First-principles data

Task: estimate the r2SCAN+D3(BJ) result for bismuth oxyselenide in I4/mmm, no. 139 (under uniaxial strain of +1% in the [100] direction, other dimensions fixed).
Answer: strain energy per atom 0.963 meV per atom and stress along the uniaxial loading direction (positive for tension) 1.682 GPa

Q: What does PET-MAD-S 1.6 (machine-learned potential) give for Sc3InN4 in Cmmm (+4.5% biaxial strain in the (001) plane)?
A: The strain energy per atom is 60.10 meV per atom and the mean in-plane stress (negative in compression) is 17.39 GPa.

Task: estimate the PET-OMat-S+D3(BJ) (machine-learned potential) result for delafossite copper gallium oxide (-0.5% isotropic strain within the (101̄0) plane).
Answer: strain energy per atom 0.666 meV per atom and mean in-plane stress (negative in compression) -1.928 GPa

Q: What does DFT (r2SCAN) give for aluminum nitride ([0001] axis strained uniaxially by -2%)?
A: The strain energy per atom is 4.526 meV per atom and the stress along the uniaxial loading direction (positive for tension) is -6.598 GPa.

Task: estimate the DFT (r2SCAN) result for Sn₂PbSi in P6̄m2, no. 187 (under uniaxial strain of -3% in the [0001] direction, other dimensions fixed).
Answer: strain energy per atom 9.103 meV per atom and stress along the uniaxial loading direction (positive for tension) -3.145 GPa

Q: What does CHGNet 0.3.0 (machine-learned potential) give for ZnHfO₃ in R3c, no. 161 ([11̄00] axis strained uniaxially by -0.75%)?
A: The strain energy per atom is 0.369 meV per atom and the stress along the uniaxial loading direction (positive for tension) is -1.385 GPa.

Task: estimate the DFT (r2SCAN) result for AlBN2 in P-4m2 (+2.25% shear strain between [100] and [001]).
Answer: strain energy per atom 2.890 meV per atom and shear stress σs 5.095 GPa

Task: estimate the PET-MAD-S 1.6 (machine-learned potential) result for K2CdSiTe4 in I-42m (+3.6% shear strain between [110] and [001]).
Answer: strain energy per atom 1.225 meV per atom and shear stress σs 0.344 GPa